Computed values

We ran PBEsol on Al₃Mn₄Si (P4/mmm) (+2.25% equibiaxial strain in (001)) and found that its (001) out-of-plane strain is -3.461 %.